Simulation summary

crystal, system, method, remark, result
a shorted capacitor of tetragonal (P4mm) BaTiO3 (001) between Ag(001) electrodes, "16 cation planes thick, ending in TiO2 below and BaO above, fcc Ag strained to fit the film, abrupt single-domain model, polarized toward the top interface, reached by spontaneous reversal from the opposite polarity", RPBE on r²SCAN+rVV10 geometries, "the same calculation in HSE06 missed its lab check; carriers spilled into the film in r2SCAN+rVV10, so barriers and fields reflect a pinned band edge, not the interface", electron barrier (interface that the polarization points away from) -0.11 eV; electron barrier (interface that the polarization points toward) -0.09 eV; hole barrier (interface that the polarization points away from) 2.02 eV; hole barrier (interface that the polarization points toward) 2.00 eV
Ta at the Σ3 (111)[1-10] symmetric tilt grain boundary in bcc Mo, one solute atom per 0.69 nm², DFT-r2SCAN, only its sign was checked against measurements, Rice-Wang change in the work of separation per solute atom (negative if embrittling) (solute at its most stable site on either fracture surface) -0.09 eV; change in the work of separation per area (solute at its most stable site on either fracture surface) -0.02 J/m²